First-principles data

r²SCAN+rVV10 run on Si(110) with a monolayer of F (one on each outermost Si atom), etch step (*Si)(*SiF)SiF2 + HCl(g) → (*Si)SiClF2 + *SiHF (HCl breaking the Si-Si chain bond; once the site has reacted with 1 F2), simulation cell of 1.25 nm² finished: Si-Cl distance at the transition state (a bond that the reaction forms) = 2.42 Å, Si-H distance at the transition state (a bond that the reaction forms) = 1.78 Å, chlorine–hydrogen separation in the transition state for the bond that breaks = 1.63 Å, TS bond distance of the Si–Si bond cleaved in the reaction = 2.65 Å, TS imaginary frequency (lower bound) = 689 cm^-1